crystal  system  method  remark  result
a-In-Zn-O (cation ratio In:Zn = 5:1)  In atom (bonded to 5 O; 3.72 Å from the defect) at interstitial H (charge -1; as H on metal; nearest metals In at 1.9 Å, In at 1.9 Å, In at 2.3 Å, In at 3.0 Å and Zn at 3.6 Å)  r2SCAN meta-GGA  such values missed their lab check, which had only other elements; a learned potential made the glass; usually not the lowest form at this charge  ¹¹⁵In nuclear quadrupole coupling constant (C_Q) 143 MHz; quadrupolar asymmetry parameter ηQ 0.38
a-In-Zn-O (cation ratio In:Zn = 2:1)  In atom (bonded to 6 O; 3.42 Å from the defect) at an O vacancy (charge +2; the missing O was bonded to 3 In and 1 Zn; nearest metals In at 2.3 Å, In at 2.5 Å, In at 2.6 Å, In at 2.8 Å and Zn at 2.9 Å)  LAK on r2SCAN geometries  such values missed their lab check, which had only other elements; a learned potential made the glass; includes a lasting rearrangement of the glass  ¹¹⁵In nuclear quadrupole coupling constant (C_Q) 213 MHz
amorphous In2O3  In atom (bonded to 5 O; 3.60 Å from the defect) at an O vacancy (charge +2; the missing O was bonded to 4 In; nearest metals In at 2.2 Å, In at 2.6 Å, In at 2.7 Å, In at 2.8 Å and In at 3.6 Å)  LAK on r2SCAN geometries  such values missed their lab check, which had only other elements; a learned potential made the glass; includes a lasting rearrangement of the glass  ¹¹⁵In nuclear quadrupole coupling constant (C_Q) -207 MHz
a-In-Ga-O (cation ratio In:Ga = 2:1)  In atom (bonded to 5 O; 2.50 Å from the defect) at interstitial H (charge -1; as H on metal; nearest metals Ga at 1.5 Å, In at 2.5 Å, Ga at 2.6 Å, Ga at 3.1 Å and In at 3.4 Å)  LAK on r2SCAN geometries  such values missed their lab check, which had only other elements; a learned potential made the glass; usually not the lowest form at this charge; includes a lasting rearrangement of the glass  ¹¹⁵In nuclear quadrupole coupling constant (C_Q) 377 MHz